{"formula": "hexagonal Th₃Ru₂PtAl₃ intermetallic", "sg": "P-62m", "xc": "r²SCAN", "net spin moment [μ_B/atom]": 0.00}
{"formula": "CaPbFe2O6", "sg": "C2/m", "xc": "r2SCAN+rVV10", "net spin moment [μ_B/atom]": 0.00}
{"formula": "a-type potassium copper fluoride", "sg": "I4/mcm", "xc": "GGA-PBE", "net spin moment [μ_B/atom]": 0.00}
{"formula": "orthorhombic KFePdF₆ (potassium iron palladium fluoride)", "sg": "Pmma", "xc": "r2SCAN+U", "net spin moment [μ_B/atom]": 0.00}
{"formula": "monoclinic Co₂VO₄ (cobalt vanadium oxide)", "sg": "Cm", "experiment": "Co2VO4 (spinel, Fd-3m): saturation moment per atom = 0.03 μB (4.2 K)", "xc": "r2SCAN+U", "net spin moment [μ_B/atom]": 0.57}
{"formula": "orthorhombic GdIr intermetallic", "sg": "Cmcm", "xc": "r²SCAN", "remark": "the magnetic order is undecided", "net spin moment [μ_B/atom]": 0.00}
{"formula": "orthorhombic VBr₂Cl", "sg": "Fddd", "xc": "r²SCAN", "net spin moment [μ_B/atom]": 0.00}
{"formula": "rhombohedral PSI₃", "sg": "R3m", "xc": "optB86b-vdW", "net spin moment [μ_B/atom]": 0.00}
{"formula": "orthorhombic BaNb₂O₆ (barium metaniobate)", "sg": "Amm2", "xc": "r²SCAN", "net spin moment [μ_B/atom]": 0.00}
{"formula": "tetragonal CsAuO₂ (cesium gold oxide)", "sg": "I-42d", "xc": "r²SCAN", "net spin moment [μ_B/atom]": 0.00}
{"formula": "monoclinic BiCrO₃ (bismuth chromite)", "sg": "C2/c", "experiment": "saturation moment per atom = 0.01 μB (in a saturating field, approximate weak net moment of antiferromagnet, below 120 K)", "xc": "r2SCAN+U", "net spin moment [μ_B/atom]": 0.00}
{"formula": "hexagonal CaPt intermetallic", "sg": "P6₃/mmc", "xc": "GGA-PBE", "net spin moment [μ_B/atom]": 0.00}
{"formula": "Cd2SiS4", "sg": "P-42m", "xc": "r²SCAN", "net spin moment [μ_B/atom]": 0.00}
{"formula": "Fe2CoNi", "sg": "I4/mmm", "xc": "GGA-PBE", "net spin moment [μ_B/atom]": 1.84}
{"formula": "monoclinic LuO(IO₃)", "sg": "C2/m", "xc": "HSE", "net spin moment [μ_B/atom]": 0.00}
{"formula": "Cr4AlB4", "sg": "Immm", "xc": "GGA-PBE", "net spin moment [μ_B/atom]": 0.00}
{"formula": "hexagonal YI (yttrium monoiodide)", "sg": "P-6m2", "xc": "r2SCAN+rVV10", "net spin moment [μ_B/atom]": 0.00}
{"formula": "BeSiF6", "sg": "Fm-3m", "xc": "r2SCAN0", "net spin moment [μ_B/atom]": 0.00}
{"formula": "monoclinic KOH·4H₂O", "sg": "Cm", "xc": "optB86b-vdW", "net spin moment [μ_B/atom]": 0.00}
{"formula": "rhombohedral LuAuS₂ (lutetium gold sulfide)", "sg": "R-3m", "xc": "r²SCAN", "net spin moment [μ_B/atom]": 0.00}
{"formula": "cubic CsCe₃Br₁₀ (cesium cerium bromide)", "sg": "Fm-3m", "xc": "r2SCAN+U", "remark": "the magnetic order is undecided", "net spin moment [μ_B/atom]": 0.07}
{"formula": "orthorhombic CsCr₅Se₈ (cesium chromium selenide)", "sg": "Immm", "xc": "r²SCAN", "net spin moment [μ_B/atom]": 0.00}
{"formula": "orthorhombic EuCoGa₂ intermetallic", "sg": "Cmcm", "xc": "r²SCAN", "net spin moment [μ_B/atom]": 1.61}
{"formula": "UVN2", "sg": "Pnma", "xc": "GGA-PBE", "net spin moment [μ_B/atom]": 0.23}
{"formula": "NdCuSi", "sg": "P-6m2", "xc": "r²SCAN", "remark": "4f moments left out", "net spin moment [μ_B/atom]": 0.10}
{"formula": "rhombohedral NaBi(BO₃)₂", "sg": "R-3", "xc": "r²SCAN", "net spin moment [μ_B/atom]": 0.00}
{"formula": "tetragonal Cs₃NbO₂(O₂)₂", "sg": "P-42m", "xc": "r²SCAN", "net spin moment [μ_B/atom]": 0.00}
{"formula": "monoclinic Li₉MoTc₇O₃₂ (lithium molybdenum technetium oxide)", "sg": "Cm", "xc": "r²SCAN", "net spin moment [μ_B/atom]": 0.00}
{"formula": "rhombohedral RbAgPdCl₆ (rubidium silver palladium chloride)", "sg": "R3", "xc": "HSEsol", "net spin moment [μ_B/atom]": 0.00}
{"formula": "Li6SmOs", "sg": "P4/nmm", "xc": "r²SCAN", "remark": "4f moments left out", "net spin moment [μ_B/atom]": 0.00}
{"formula": "Fe2Ni3S2", "sg": "R-3m", "xc": "GGA-PBEsol", "net spin moment [μ_B/atom]": 1.05}
{"formula": "orthorhombic YReMn intermetallic", "sg": "Imma", "xc": "r²SCAN", "net spin moment [μ_B/atom]": 0.00}